## InGaZnO4 in a low-density amorphous state at 5.24 g/cm³, O atom (bonded to 3 In and 1 Ga; 2.62 Å from the defect) at an O vacancy holding one H (charge +1; as H on metal; the missing O was bonded to 2 In and 1 Ga; nearest metals Ga at 1.8 Å, In at 2.3 Å, In at 2.4 Å, Ga at 3.3 Å and In at 3.4 Å)
DFT-r2SCAN results
remark: such values missed their lab check; a learned potential made the glass
¹⁷O quadrupole coupling C_Q (eQV_zz/h): -1.78 MHz
quadrupole asymmetry parameter η: 0.83